DFT results

Compound, Space group, Method, Theoretical blueshift of the absorption onset from the bandgap [eV], Direct-transition absorption onset at α = 10 × 10⁴ cm⁻¹ [eV], Direct contribution to the absorption coefficient at 589 nm [per μm], Photovoltaic efficiency limit of a 0.5 μm film from direct optical transitions [%]
K2ThP2, P-3m1, r²SCAN+rVV10 shifted to the HSE06 gap, 0.19, 2.03, 16, 21.3
SrNpN3, C2/m, r²SCAN shifted to the HSE06 gap, 0.20, 1.53, 16, 27.8